Computed values

## 4H-SiC, iridium on the carbon site, 4H polytype, C k site, charge state -1, Ir relaxed off-site, free-carrier scattering neglected, defect concentration 1×10²⁰ cm⁻³, T = 300 K, RTA
r²SCAN + T-matrix and Boltzmann transport results
remark: this method missed its lab check on dopants that give free carriers; the defect's scattering is probably a little low
cut-off frequency below which phonon modes account for 50% of the lattice heat conduction: 4.8 THz
phonon MFP at 50% thermal conductivity accumulation: 120 nm